(101) face of α-cristobalite (SiO2) bearing 4.9 single silanols (≡Si–OH) per square nanometre, reaction O-InMe2* + H → O-InMe* + CH4 (ligand's removal by a hydrogen atom; following O-H* + InMe3 → O-InMe2* + CH4; the grafted In is bonded to one O and one OH of the surface), A_cell = 1.63 nm²
functional: RPBE//r²SCAN+rVV10
remark: not checked against measurements; a lower path may exist
E(TS) − E(separated reactants): -0.18 eV
ΔE‡_rev (adsorbed products → TS): 1.87 eV
overall barrier Eb (biggest climb from any state to a downstream state, up to and including desorption): 0.21 eV